| formula | space group | case | theory | remark | result |
|---|---|---|---|---|---|
| 3C-SiC | #216 | N in an interstitial position | HSE06 | - | nearest-neighbor N-C distance (charge state +2) 1.27 angstrom; nearest-neighbor N-C distance (charge state +1) 1.33 angstrom; nearest-neighbor N-C distance (charge state 0) 1.38 angstrom; nearest-neighbor N-C distance (charge state -1) 1.41 angstrom |
| bare Ru(0001) vs. a-TiO2 (4.1 OH/nm²) | - | initial uptake of tricarbonyl(trimethylenemethane)ruthenium after the inhibitor acetic acid (100 Pa; a layer with a one-molecule gap in each cell wherever it stays), p_precursor = 10 Pa | transition-state theory on r2SCAN+rVV10 (no better than guessing on published processes) | this method missed its lab check on sticking probabilities; first steps on ideal surfaces, not a film's selectivity; one patch of a glass that a learned potential made; this approach missed its lab check on selectivity; uptake on Ru(0001) is rough | log10 of the uptake rate ratio of Ru(0001) to TiO2 at 150 °C -13.7 |
| Co1 Si2 | - | (331) face, fluorite structure, unreconstructed, vicinal to (111), terraces terminated by a complete Si-Co-Si trilayer, second most stable edge termination in PBEsol at mid-range chemical potentials, lowest-coordinated atom 4-fold Si, Si excess of 1 per period relative to bulk plus terraces | r2SCAN+rVV10 on rescaled PBEsol geometries | not checked against measurements | vacuum work function 5.37 eV |
| porous carbon-doped oxide (SiCOH) with a methyl-to-silicon ratio of 2:3 (Si27C18O45H54 supercell) | - | reaction Si-O + HBr → Si-Br + H-O of one molecule with one Si-O bond, on average for 3 bonds taken as representative | r2SCAN on r2SCAN+rVV10 geometries | barely checked against measurements; the glass is a bond-switching model; probably about 0.2 eV too low, to judge by coupled cluster on molecules | relative TS energy ΔE_TS (w.r.t. the gas-phase reactant and guest-free glass) 1.40 eV; barrier height from the molecule's lowest-energy configuration adjacent to the bond 1.58 eV |
| gas-phase reaction Rh(tfac)3 → Rh(tfac)2 + tfac | - | tfac: trifluoroacetylacetonato | a collision-limit estimate on PBE0-D3(BJ) | not checked against measurements | upper limit of log10 k∞ (k∞ in s⁻¹) at 200 °C -9.3; upper limit of log10 k∞ (k∞ in s⁻¹) at 300 °C -3.8; upper limit of log10 k∞ (k∞ in s⁻¹) at 400 °C 0.1 |
| ZrO2:Ba (3.12 cat%) in the monoclinic P21/c phase with compensating V_O on 1.56% of sites | - | relaxed lattice parameters and positions (zero stress), one Zr31BaO63 SQS, no configurational averaging | LDA | not checked against measurements | E − E_Pca2_1 -24.3 meV per formula unit |
| the gas-phase dissociative ionization e⁻ + HfCl(OH)3 → HfCl(OH)2 + OH⁺ + 2 e⁻ | - | - | r2SCAN-D4//ωB97X-D3(BJ) | not checked against measurements | 0 K thermochemical threshold energy 18.56 eV |
| bare Ir(111) | - | Cl atom (in Cl2Si; bonded to Si, and to Ir of the surface) of reacted Si2Cl6 (split into Cl2Si (on Ir), Cl3Si (on Ir) and Cl (on Ir)), coverage 0.98 per nm² | r2SCAN ΔSCF on r2SCAN+rVV10 geometries | not checked against measurements; other products may be lower | Cl 2p3/2 BE shift (after adding the work function of the surface without adsorbates, reference: Cl attached to Si in Si2Cl6 vapor) -2.15 eV; initial-state Cl 2p3/2 chemical shift referenced to Si-bonded Cl in the free Si2Cl6 molecule, after adding the surface's pre-adsorption work function 0.68 eV; final-state relaxation contribution to the Cl 2p3/2 chemical shift from chlorine bonded to silicon in the free Si2Cl6 molecule, vacuum-referenced by adding the adsorbate-free surface's work function -2.83 eV |